HSE06 on r²SCAN+rVV10 geometries run on 1L-SnSe2 on polar 1L-In2Te3 (α-In2Se3 type), 2×2 on √3×√3R30° cells, polar layer strained, change on switching the dipole from away from SnSe2 to toward it (remark: not checked against measurements; rough, as the gap is nearly or fully closed) finished: change in the valence band offset (SnSe2's edge minus the polar layer's) = -0.949 eV, change in the mean electrostatic potential at SnSe2's atoms relative to the polar layer's = 0.944 V